Simulation summary

Within ωB97M-V/SMD//B3LYP-D4, the third saddle point along the reaction coordinate for Ge–Si cleavage by HF$_{2}$⁻ in water (SiGe modeled as a Ge(SiH$_{3}$)(OH)F-SiH$_{3}$ cluster) (3 further explicit waters, etchant at 1 mol/L, associative path; at this point: 2 H transfers) is found to have an intrinsic atomic orbital charge on the central Ge of 1.42 e and an intrinsic atomic orbital charge on the leaving Si of -0.10 e. yttrium and niobium co-doped HfO$_{2}$, monoclinic P21/c polymorph, 6.25% and 6.25% of cation sites respectively (ε$_{xx}$ = ε$_{yy}$ = +2% referred to the polar phase's (001) plane, this phase's own lowest-energy orientation, one SQS realization, Hf$_{28}$Y$_{2}$Nb$_{2}$O$_{64}$) was studied in DFT (LDA) (remark: not checked against measurements), where its energy relative to the polar Pca21 film equals -74.0 meV per formula unit. A surface Al atom (bonded to 7 Al, and to F of the adsorbate; 0.3 Å above the adsorbate-free surface's top heavy atom) beside reacted SF6 (split into F3S (with no bond to the surface) and 3 × F (on Al)) on clean Al(111) surface (at a coverage of 0.91/nm²) was studied in r2SCAN on r2SCAN+rVV10 geometries (remark: other products may be lower), where its Bader charge of Al (ground state) equals 0.94 e and its Bader charge of Al (with the core hole, counting its charge) equals -0.28 e. pyrrole adsorbed on bare monoclinic HfO2(-111) (undissociated, 0.76 molecules/nm²) was studied in rev-vdW-DF2//r2SCAN+rVV10, where its adsorption energy (negative if bound) equals -1.11 eV.